{"compound": "unsupported 8-cation-layer (101) slab cleaved from ferroelectric o-ZrO2 (Pca21)", "system": "polar axis c, in-plane lattice relaxed, with areas as cut, with 1 × (OH⁻ added on the positive face and H⁺ added on the negative face) per 37 Å² cell", "method": "one-shot HSE06 on r2SCAN+rVV10 orbitals and geometries", "remark": "not checked against measurements", "E_surf (mean of both faces, relative to the crystal and free H2O at 0 K) [J/m²]": 1.07, "total energy referenced to the bulk monoclinic (P21/c) crystal and isolated H2O molecules at T = 0 K [meV per cation]": 372.0, "ΔE_bulk of the parent phase relative to the m-phase (P21/c) [meV per cation]": 62.4}
{"compound": "the reaction Al(C2H5)2* → Al(C2H5)* + C2H5* on Al-terminated RuAl(100)", "method": "r2SCAN+rVV10//rev-vdW-DF2", "remark": "this method puts whole depositions too far uphill", "ΔE_r (each adsorbed species calculated separately) [eV]": 0.53}
{"compound": "EtCOOH adsorbed on diamond(100)-(2×1), with one H on each dimer atom", "system": "undissociated, 0.99 molecules/nm²", "method": "rev-vdW-DF2//r2SCAN+rVV10", "remark": "not checked against measurements", "adsorption energy, defined as E(adsorbate/surface) − E(surface) − E(free adsorbate) [eV]": -0.31}
{"compound": "gas-phase DEA reaction CF3I + e⁻ → CF2I⁻ + F", "method": "PBE0-D3(BJ)//ωB97X-D3(BJ)", "remark": "not checked against measurements", "thermochemical reaction threshold ΔE(0 K) [eV]": 2.72}
{"compound": "O-vacancy defect near the interface of an amorphous ZrO2 film on amorphous Al2O3", "system": "site in the amorphous Al2O3 film, 4.2 Å off interface 2, CN = 3 (Al), electron chemical potential at the a-ZrO2 VBM, with respect to O2 molecules", "method": "HSE06", "remark": "one site in one model; includes a wider rearrangement of the stack; a lower structure may be missing; not checked against measurements", "E_f (q = +2) [eV]": -2.43}
{"compound": "(0001) surface of wurtzite CoO bearing 5.7 bridging OH groups per square nanometre, representing cobalt native oxide", "system": "reaction [C5H7O2]* + MoCl5 → Cl* + [C5H7O2]MoCl4* at a full inhibitor layer of acetylacetone (enol) (bound by Hacac + OH* → C5H7O2* + H2O; 2.8 per nm²), 1.40 nm² supercell", "method": "HSE06-D3(BJ)//r2SCAN+rVV10", "remark": "not checked against measurements; from a constrained structure, not a true saddle; its electronic state is in doubt", "ΔE‡ relative to the separated reactants [eV]": 0.34, "surface reaction barrier starting from the adsorbed state [eV]": 4.02}
{"compound": "zirconium silicide ZrSi2", "space_group": "Cmcm", "system": "platinum replacing silicon, 4c Si position, closest atom Si at 2.60 Å", "method": "RPBE + defect scattering theory", "remark": "not checked against measurements; may not be converged with the cell's size", "average residual resistivity per at.% over crystal directions, dilute limit [μΩ cm per at.%]": 39.1}
{"compound": "gas-phase dissociative ionization e⁻ + Al(NEtMe)2 → Al(NEtMe)⁺ + NEtMe + 2 e⁻", "method": "ωB97M-V//ωB97X-D3(BJ)", "remark": "not checked against measurements", "thermochemical reaction threshold ΔE(0 K) [eV]": 9.40}